DFT results

At the DFT-r2SCAN level, Na3Sc(PO4)2 [C2/m] shows a mean Bader basin volume (Na) of 8.4 Å³, a mean Bader basin volume (Sc) of 8.4 Å³, a mean Bader basin volume (P) of 2.8 Å³ and a mean Bader basin volume (O) of 15.7 Å³.